| Formula | Functional | Remark | Reaction energy (each species adsorbed separately) [eV] |
|---|---|---|---|
| surface reaction RuI(ads) → Ru(ads) + I(ads) on Ru(0001) | rev-vdW-DF2 | this method puts whole depositions too far uphill; a pose with a barely broken bond is lower | -0.55 |